Computed values

## zinc-blende GaAs, Te(As)-As(Ga) complex, charge 0, spin 1/2, about C3v symmetry, nucleus: As with 3 As at 2.51 Å, part of the defect and with the most spin
DD-PBE0 on HSE06 geometries results
remark: the isotropic part lacks core polarization
⁷⁵As isotropic hyperfine coupling constant a_iso: 908 MHz
⁷⁵As anisotropic hyperfine constant b (A∥ = a + 2b): 115 MHz